Computed values

S–Ga pair (neutral atoms, isolated), lowest state identified, spin-unrestricted SCF / scalar-relativistic r2SCAN / expectation value of S² at a separation of 0.2 Å 3.76 / expectation value of S² at a separation of 0.25 Å 3.76 / expectation value of S² at a separation of 0.3 Å 0.76 / expectation value of S² at a separation of 0.35 Å 3.75 / expectation value of S² at a separation of 0.4 Å 3.75 / expectation value of S² at a separation of 0.45 Å 0.77